Simulation summary

[DFT-r2SCAN] ordered Si2.5Ge0.5N4 in Cc, +2% biaxial strain in the (001) plane: volume = 11.0 Å³/atom
[Vashishta (force field)] 14H-SiC in P3m1, +3% biaxial strain in the (10-10) plane: energy relative to the unstrained cell = 24.05 meV/atom, mean in-plane stress, positive in tension = 11.72 GPa
[DFT-PBEsol] AuCu2Sn in Pmmn: density of states within about 0.2 eV of the Fermi level = 0.255 states/eV per atom
[PET-OMat-S (machine-learned potential)] Ba3Ti3O8 in C2/m, +2% uniaxial strain along [100], other dimensions held: energy relative to the unstrained cell = 3.714 meV/atom, uniaxial stress, positive in tension = 4.045 GPa
[PET-OMat-S (machine-learned potential)] LuAlO3 in P6_3/mmc: volume = 11.4 Å³/atom
[DFT-PBEsol] ZrSnS4, 2D sheet, +2% uniaxial strain in its plane, at right angles to a shortest lattice vector: energy relative to the unstrained cell = 2.710 meV/atom, uniaxial stress, positive in tension = 1.110 N/m
[SevenNet-l3i5+D3(BJ) (machine-learned potential)] LiHSbNbO6 in R3: volume = 9.8 Å³/atom
[DFT (LDA)] ZrGeO4 in R-3m (remark: doubtful): hole mass (harmonic mean over directions) = 2.362 m_e
[DFT-PBE] RbF in Fm-3m, on the lattice of CsF: mean distance to the nearest neighbour = 3.058 Å, mean distance from the Rb site to its 6 nearest neighbours = 3.058 Å
[DFT-PBEsol] Al2Cu in I4/mmm: lowest optical phonon at the zone centre (negative if imaginary) = 168.2 cm⁻¹
[DFT-PBEsol] ScAlN2 in P-6m2, on the lattice of InAlN2: hole mass (harmonic mean over directions) = 0.310 m_e
[PBEsol+D3(BJ)] AlGaZnO4 in R3m: lowest optical phonon at the zone centre (negative if imaginary) = 102.3 cm⁻¹
[rev-vdW-DF2] ordered Sn0.5Ge0.5Te2 in Cmc2_1, +1.5% biaxial strain in the (010) plane: volume = 31.3 Å³/atom
[DFT-PBEsol] La2PbTiO6 in R-3 (remark: without LO-TO splitting): highest zone-center phonon frequency = 641 cm-1
[PET-OMat-S (machine-learned potential)] TaNb2N3 in P-6m2: bulk modulus = 327 GPa
[HSE06@PBE] Sn3GeSi2N8 in Pm: calculated smallest direct gap = 2.567 eV
[PET-OMat-S (machine-learned potential)] AuAgSn2 in P3m1: elastic constant C44 = 19.67 GPa, Poisson's ratio (Hill average) = 0.407
[DFT-PBE] AgCu7O4 in R-3m: hole mass (harmonic mean over directions) = 0.493 m_e
[DFT-r2SCAN] ScNiAs in F-43m: lowest optical phonon at the zone centre (negative if imaginary) = 208.4 cm⁻¹
[DFT-PBEsol] Nb4As2O in P-6m2: volume = 16.4 Å³/atom
[DFT-r2SCAN] KAuS in Cmcm, -2.4% uniaxial strain along [001]: calculated band gap = 2.40 eV
[WC] Co3Si2 in P-6m2 (remark: doubtful: it includes the strain energy of another functional's geometry): formation energy = -0.36 eV/atom
[DFT-PBE] Co4B3 in C2/c, -0.5% uniaxial strain along [001]: density of states within about 0.4 eV of the Fermi level = 0.950 states/eV per atom, spin polarisation near the Fermi level = -24.19 %, largest spin moment on one atom = 0.319 μB, energy relative to the unstrained cell = 0.154 meV/atom, uniaxial stress, positive in tension = -1.081 GPa
[DFT-PBE] Pd8In3Sn in P-6m2: density of states within about 0.4 eV of the Fermi level = 0.399 states/eV per atom